Simulation summary

[r2SCAN+rVV10, from the optical spectrum] Ti₂FeSi₂ (C2/m): intraband plasma frequency = 1.98 eV
[r²SCAN] Ge₃Te₄ (R3̄m): line resistivity at 8 nm linewidth and 300 K (square cross-section, r2SCAN) = 70.6 micro-ohm cm
[r²SCAN] A15 Mo₃Al: formation energy per atom = -0.26 eV/atom
[DD-RSH-CAM with spin-orbit coupling] LiAlTe2 (I-42d): calculated Eg^dir − Eg (DD-RSH-CAM) = 0.00 eV
[r2SCANh] MgSnAsP (Cc): optical dielectric constant = 8.34, lowest zone-centre optical mode frequency = 78 cm-1, maximum phonon frequency ω_max at Γ (with NAC) = 377 cm-1
[r2SCAN+rVV10] GeTeS (P21/c), (100) surface: IP = 5.48 eV
[Boltzmann equation in r2SCAN+rVV10] Hg₂CdTe₃ (Cc) (remark: without scattering by electrons): κL anisotropy (max/min) at 300 K from the r²SCAN phonon BTE = 1.20, lowest directional κL at 300 K (r2SCAN, phonon BTE) = 0.47 W/m·K, orientation-averaged phonon thermal conductivity at 300 K from r²SCAN Boltzmann transport calculations = 0.53 W/m·K
[r2SCAN+rVV10] Sr₄GeAs₄ (P4̄3n): cell volume per atom = 29.0 A^3/atom
[r2SCAN+U] Tb3CuO6 (P-1): bulk modulus B = 150 GPa
[r²SCAN] KBaLaWO₆ (F4̄3m): cell volume per atom = 15.8 A^3/atom
[r2SCAN+U] Na₂MnO₃ (C2/m): bulk modulus B = 114 GPa
[r²SCAN] ZrAsH (P6̄m2): bulk modulus B = 138 GPa
[r²SCAN] (3 0 1) Th2S3-type titanium(III) oxide surface (remark: perhaps lowered by a distortion): γ_surf = 1.63 J m⁻²
[r2SCAN with the gap of HSE06, with independent particles] tetragonal tungsten bronze barium sodium niobate (P4bm): largest principal refractive index at 450 nm = 2.30
[HSE06] Ca₃Sn₂N₂ (I4/mmm): formation energy per atom = -0.64 eV/atom
[AMSET without the carriers' screening of phonons (r2SCAN's bands fitted to HSE06's, with spin-orbit coupling)] SrP3 (C2/m): electron mobility at 600 K (AMSET) = 35 cm²/Vs, AMSET power factor at 600 K and optimal electron doping = 14.8 μW/(cm K²), n-type Seebeck coefficient S (10¹⁹ cm⁻³, 600 K, AMSET) = -351 uV/K, maximum figure of merit zT under electron doping at 600 K using an assumed lattice thermal conductivity = 0.56, AMSET electron mobility along the second-best axis at 600 K = 21 cm²/Vs, electron POP scattering rate at 600 K (undoped crystal) = 108.6 per ps